Calculated properties

| crystal | symmetry | case | theory | remark | result |
|---|---|---|---|---|---|
| Ta4AgPd5 | Cmmm, no. 65 | - | r2SCAN meta-GGA | - | min. optical phonon freq. at Γ (imag. as negative) 72.32 1/cm |
| Hf3Ti2In | Cmmm, no. 65 | at 1.5 GPa | DFT (PBEsol) | - | min. optical phonon freq. at Γ (imag. as negative) 99.47 1/cm |
| Hg2ZnSSe2 | P3m1, no. 156 | - | DFT (PBEsol) | - | min. optical phonon freq. at Γ (imag. as negative) 16.86 1/cm |
| CuRh4Ti5 | P4/mmm, no. 123 | - | PET-OMat-S (machine-learned potential) | - | min. optical phonon freq. at Γ (imag. as negative) 55.15 1/cm |
| NbMo2 | P4/mmm, no. 123 | - | DFT (PBEsol) | - | min. optical phonon freq. at Γ (imag. as negative) 96.06 1/cm; basal-plane resistivity due to electron-phonon scattering at 300 K 4.416 μΩ-cm; phonon-limited resistivity along the c axis at 300 K 5.142 μΩ-cm; electron-phonon mass enhancement parameter λ 0.271; electron mean free path at 300 K 16.90 nm |
| NaRhTe2 | R-3m | - | r2SCAN+D3(BJ)-ATM | - | min. optical phonon freq. at Γ (imag. as negative) 106.0 1/cm |
| Sc4P3S | Cmmm, no. 65 | - | MACE-MPA-0 (machine-learned potential) | - | min. optical phonon freq. at Γ (imag. as negative) 125.9 1/cm |
| AgGaTe2O8 | C2/m | - | DFT (PBEsol) | - | min. optical phonon freq. at Γ (imag. as negative) 48.53 1/cm |
| InSn7 | I-42m, no. 121 | - | DFT (PBEsol) | - | min. optical phonon freq. at Γ (imag. as negative) 21.10 1/cm |
| V4AlSnC2 | P-6m2, no. 187 | - | r2SCAN meta-GGA | - | min. optical phonon freq. at Γ (imag. as negative) 92.50 1/cm |
| stannite-type Cu2HgSnSe4 | - | +1.5% uniaxial strain along [110], other dimensions held | DFT (PBEsol) | - | min. optical phonon freq. at Γ (imag. as negative) 36.93 1/cm |
| In7AlSb8 | R3m, no. 160 | - | DFT (PBEsol) | - | min. optical phonon freq. at Γ (imag. as negative) 18.15 1/cm; lattice thermal conductivity (κxx + κyy + κzz)/3 at 300 K 8.692 W m-1 K-1; in-plane (⊥ c) lattice thermal conductivity at 300 K 9.212 W m-1 K-1; lattice thermal conductivity κL along c at 300 K 7.654 W m-1 K-1; average lattice thermal conductivity of the isotopically pure crystal at 300 K 8.733 W m-1 K-1 |
| Zn2Mg2SeTe3 | R3m, no. 160 | -2% uniaxial strain along [11-20] | PET-MAD-S 1.6 (machine-learned potential) | - | min. optical phonon freq. at Γ (imag. as negative) 30.91 1/cm |
| NiMnCr4Se8 | F-43m, no. 216 | - | r2SCAN meta-GGA | doubtful: the run may have ended in a false, metastable or unconverged electronic or spin state | min. optical phonon freq. at Γ (imag. as negative) -488.4 1/cm |
| Zn2SnGeP4 | I-4, no. 82 | +1.2% shear strain between [100] and [001] | DFT (PBEsol) | - | min. optical phonon freq. at Γ (imag. as negative) 85.64 1/cm |
| RhCuAl | P-3m1, no. 164 | - | SevenNet-0 (machine-learned potential) | - | min. optical phonon freq. at Γ (imag. as negative) 92.51 1/cm |